Calculated properties

1. type-A NiSi2/Si interface with a doping concentration of 3 × 10²⁰ cm⁻³: r²SCAN electron injection barrier 0.511 eV, E_F depth into the slab bands 0.00 eV, log10 of the p-type contact resistance-area product -8.90 Ω cm²